First-principles data

V_O+H near the interface of Al2O3 and As-terminated In0.5Ga0.5As(001) (interface 1 (upper In0.5Ga0.5As(001), As-terminated, against Al2O3) + 2.8 Å into a-Al2O3) was studied in HSE06 (remark: one site in one model; a metastable level; includes a wider rearrangement of the stack; this method missed its lab check), where its E_t − E_v (0/-1), In0.5Ga0.5As equals 0.09 eV.

a vacant In site close to the coherent, pseudomorphic In0.5Ga0.5As/InP(001) interface (3.7 Å into the InP from interface 1, site bonded to 4 P) was studied in TASK (remark: one site in one model; the defect moves or rebonds away from this site; the same calculation in HSE06 missed its lab check), where its E_t − E_v (+1/-3), In0.5Ga0.5As equals 0.43 eV.

Within HISS, a vacant As site close to the coherent, pseudomorphic In0.5Al0.5As/In0.5Ga0.5As(001) interface (at a depth of 2.2 Å in the In0.5Al0.5As from interface 1, with 2 Al + 2 In as nearest neighbors) (remark: one site in one model; one charge is only metastable; includes a wider rearrangement of the stack; the same calculation in HSE06 missed its lab check) is found to have an E_t − E_v (-1/-2), In0.5Ga0.5As of 1.46 eV.